Computed values

| Compound | Symmetry | System | Functional | Calculated Eg^dir [eV] |
|---|---|---|---|---|
| Cs₂NaLaF₆ | No. 87 | - | PBEsol | 6.849 |
| Sc₆SeTe₈ | No. 156 | +1% biaxial strain in the (0001) plane | HSE06 | 1.892 |
| La₂Y₃LuO₉ | No. 156 | -3.6% uniaxial strain along [0001] | HSE06@PBE | 5.613 |
| C₄H₁₀N₂S₄ | No. 14 | +4.5% shear strain between [010] and [001] | DD-RSH-CAM | 2.794 |